First-principles data

[DFT (PBEsol)] Al6AsSb5 (100) surface (space group C2), slab thickness = 19.3 Å: surface formation energy = 0.63 J/m^2
[MACE-MPA-0 (machine-learned potential)] Co8Al3B (space group P422): transverse wave speed c_T in a polycrystalline solid = 2.332 km/s, Debye temperature derived from elastic moduli = 348.9 K
[PBEsol+U+SOC] ErAgTe2 (space group P-421m), (100) surface, 3.5 Å film: magnetic moment per atom = 0.62 μB per atom
[PET-OMat-S (machine-learned potential)] ordered CaAg2Sn1.5Ge0.5 (space group Amm2): heat of formation = -0.29 eV atom⁻¹
[r2SCAN meta-GGA] CaPtAl (space group Pnma), (100) surface, 7.1 Å film: calculated energy gap = 0.00 eV
[r2SCAN meta-GGA] Ti2CuAl2 (space group Fmm2): electronic DOS in a window of about ±0.4 eV centered on the Fermi energy = 0.638 states/eV per atom
[r²SCAN+SOC] In7Te10 (space group R32) (remark: doubtful: it includes the strain energy of another functional's geometry): heat of formation = -0.46 eV atom⁻¹
[r2SCAN meta-GGA] Ti2GaC (11-20) surface (space group R3m), slab thickness = 4.6 Å: calculated energy gap = 0.00 eV
[r²SCAN+SOC] zirconium disilicide (ZrSi2) (space group C2/c), Au atom occupying a Si lattice site (next to 4 Si and 4 Zr), 1 out of 20: electronic DOS in a window of about ±0.4 eV centered on the Fermi energy = 0.230 states/eV per atom
[DFT-LDA] YPtP (space group P-6m2), (11-20) surface, 8.2 Å film: E_vac − E_F = 4.23 eV
[HSE06 hybrid DFT] Mn2FeAl3 (110) surface (space group P4/mmm), slab thickness = 8.0 Å: electronic DOS in a window of about ±0.2 eV centered on the Fermi energy = 0.264 states/eV per atom, near-E_F spin polarization = 5.21 %, largest single-site spin moment (m_max) = 3.863 μ_B
[DFT (PBEsol)] vanadium monoxide (VO), (11-20)-oriented film, thickness ≈ 9 Å (remark: doubtful): magnetic moment per atom = 0.09 μB per atom
[r2SCAN meta-GGA] strontium yttrium oxide (SrY2O4) (space group I41/amd), K atom occupying a Sr lattice site, 1 out of 4: net μ_spin per cell = 1 μ_B, largest single-site spin moment (m_max) = 0.196 μ_B
[DFT (PBEsol)] SrGeSe3 (001) surface (space group C2/m), slab thickness = 4.7 Å: valence band maximum below the vacuum level = 5.49 eV
[PET-OMat-S (machine-learned potential)] barium chromate (BaCrO4) (space group I41/amd), (100) facet, slab thickness = 3.9 Å: surface formation energy = 0.21 J/m^2
[DFT-LDA] gallium(III) selenide (Ga2Se3) (space group I41md), neutral Se-on-Ga antisite, 40-site supercell: net μ_spin per cell = 1 μ_B, largest single-site spin moment (m_max) = 0.269 μ_B